Computed values

An Iᵢ× center in TlMnAsI₆ (#149) (27-atom simulation cell) was studied in HSE06, where its theoretical maximum gap around the Fermi energy equals 1.347 eV, its theoretical occupied-unoccupied gap equals 0.853 eV, its total spin moment per cell equals 14 μ_B and its maximum local spin moment equals 4.501 μ_B.

Within PET-OMAD-S (machine-learned potential), HfTi₃Pt₁₈In₂ (#107) is found to have a polycrystalline transverse sound velocity of 2.269 km s⁻¹ and a Debye temperature derived from elastic moduli of 304.5 K.

CaTiO₃(10-11) surface (#148) (film 17.4 angstroms in thickness) was studied in r2SCAN+rVV10, where its surface energy per unit area equals 1.25 J/m^2.

Within r2SCAN, the (010) surface of Hf2N (Pnnm) (10.9 Å film) is found to have a mean NN distance of 2.186 Å, a slab thickness between the outermost nuclei of 9.771 Å and a shortest interatomic distance of 2.077 Å.

A (10-10) film of ScZr2N3 (about 11 Å thick ({211} on the underlying cubic axes)) was studied in r2SCAN, where its near-Fermi-level density of states (DOS, window half-width ≈ 0.2 eV) equals 0.345 states/eV per atom.

Ba2In (Pnma) was studied in r2SCAN, where its lattice parameter a equals 8.140 Å, its b equals 5.939 Å, its unit-cell parameter c equals 10.98 Å, its crystallographic density Dx equals 4.872 g/cm³, its mean NN distance equals 3.596 Å and its shortest interatomic distance equals 3.552 Å.

RbUAuSe₃(110) surface (#63) (film 4.0 angstroms in thickness) was studied in r2SCAN, where its electron affinity χ equals 3.35 eV.

Within WC, GaNbO₄(010) surface (#30) (film 9.3 angstroms in thickness) is found to have an electron affinity χ of 5.26 eV.